First-principles data

PBEsol on r2SCAN+rVV10 geometries run on a free-standing (001) film of 6 cation layers cut from tetragonal (P42/nmc) ZrO2, indexed on a 3.6 × 3.6 × 5.2 Å cell, 1×2 cell, bare (remark: not checked against measurements) finished: specific surface energy (mean of both faces) = 1.35 J/m², ΔE_tot w.r.t. the bulk P21/c phase = 442.7 meV per cation, energy of the uncleaved crystal above the bulk monoclinic phase (space group P21/c) = 78.7 meV per cation, magnitude of the vacuum-level offset between the two faces = 0.00 eV
LDA on r2SCAN+rVV10 geometries run on freestanding Hf₀.₅Zr₀.₅O₂ membrane with (101) faces and 12 cation layers, derived from the polar oIII polymorph (Pca2_1), spontaneous polarization along c, Hf/Zr/Hf/Zr plane sequence, 1 OH⁻/37 Å² added to the + face, 1 H⁺/37 Å² to the − face (remark: not checked against measurements) finished: specific surface energy (mean of both faces, relative to the crystal and free H2O at 0 K) = 1.36 J/m², total energy referenced to the bulk monoclinic (P21/c) crystal and isolated H₂O molecules at T = 0 K = 303.4 meV per cation, energy of the uncleaved crystal above the bulk monoclinic phase (space group P21/c) = 43.3 meV per cation, H₂O adsorption energy per pair of charges placed on the faces, relative to the clean slab (negative if exothermic) = -3.769 eV
PBEsol on r2SCAN+rVV10 geometries run on freestanding HfO₂ membrane with (010) faces and 6 cation layers, derived from the polar oIII polymorph (Pca2_1), c as the polar axis, uptake of 2 NH₃ per surface in a 26 Å² cell (remark: not checked against measurements) finished: specific surface energy (mean of both faces, relative to the crystal and free NH3 at 0 K) = 0.53 J/m², total energy referenced to the bulk monoclinic (P21/c) crystal and isolated NH₃ molecules at T = 0 K = 204.2 meV per cation, energy of the uncleaved crystal above the bulk monoclinic phase (space group P21/c) = 60.0 meV per cation, energy of adsorption on the initially bare film, per NH₃ (negative when energetically favoured) = -1.141 eV